Simulation summary

At the r²SCAN level, the recoil ejection of N from the surface of bare NbN(100) surface (outermost N atom with 5 N-Nb bonds to the surface, recoil along the outward surface normal, 0.78 nm² cell, 0 K) shows a mean length of its N-Nb bonds to the surface (before the kick) of 2.25 Å, a pre-kick Bader charge of the kicked N of -1.65 e and an average QTAIM charge of the Nb atoms directly bonded to it before the impulse of 1.69 e.